DFT results

bare MgO(100), reaction Mg(dmae)* + Hdmae(g) → Mg(dmae)2* + H* (on O) (dmae = 2-dimethylaminoethoxide) at a top Mg atom (originally bonded to 5 O), 1.41 nm² cell by HSE06-D3(BJ)//r2SCAN+rVV10 (remark: not checked against measurements; a state may be metastable; crowded by its periodic images) -> energy of reaction for ligand uptake -1.25 eV
HfF4 (-111), reaction Hf(acac)2* + F* + Hacac(g) → Hf(acac)3* + HF(g) at a top Hf atom (originally bonded to 6 F), 1.78 nm² slab cell by r2SCAN+rVV10 (remark: not checked against measurements; a state may be metastable) -> energy of reaction for ligand uptake 0.45 eV
fivefold-coordinated site on GaF3(01-12), reaction Ga* + F* + NH3(g) → Ga(NH2)* + HF(g) at a top Ga atom (originally bonded to 5 F), 2.01 nm² slab cell by ωB97M-V//r2SCAN+rVV10 (remark: not checked against measurements) -> energy of reaction for ligand uptake -0.42 eV
F-covered monoclinic ZrO2(-111), 18.0 F atoms/nm², reaction Zr(N2H4)* + N2H4(g) → Zr(N2H4)2* at a top Zr atom (originally bonded to 6 F; already out on the surface, 6.4 Å from its lattice site), reconstructed surface, 1.33 nm² cell by ωB97M-V//r2SCAN+rVV10 (remark: not checked against measurements; a state may be metastable; includes a rearrangement of the surface; the surface has many rebuilt forms, and lower ones may exist; the surface is metastable, as it has a lower form) -> energy of reaction for ligand uptake -1.97 eV
fluorine-terminated rutile SnO2(110) at 9.3 F nm⁻², reaction Sn* + F* + CF3COOH(g) → Sn(CF3COO)* + HF(g) at a top Sn atom (originally bonded to 5 O and 1 F), 1.29 nm² slab cell by r2SCAN+rVV10 (remark: not checked against measurements; sensitive to the slab's thickness) -> energy of reaction for ligand uptake 0.09 eV
(01-12) surface of α-AlF3 at its hexacoordinate site, reaction Al* + F* + SiCl4(g) → AlCl* + SiFCl3(g) at a top Al atom (originally bonded to 6 F), 1.92 nm² slab cell by rev-vdW-DF2//r2SCAN+rVV10 (remark: not checked against measurements) -> energy of reaction for ligand uptake -0.13 eV
(110)-oriented rutile TiO2 with a bare surface, reaction Ti(SCH3)2* + CH3SH(g) → Ti(SCH3)3* + H* (on O) at a top Ti atom (originally bonded to 5 O), 1.15 nm² slab cell by ωB97M-V//r2SCAN+rVV10 (remark: not checked against measurements; a state may be metastable; sensitive to the slab's thickness) -> energy of reaction for ligand uptake -0.38 eV
SnF4(001), reaction Sn* + F* + SiBr4(g) → SnBr* + SiFBr3(g) at a top Sn atom (originally bonded to 6 F), 1.65 nm² cell by rev-vdW-DF2//r2SCAN+rVV10 (remark: not checked against measurements) -> energy of reaction for ligand uptake -1.01 eV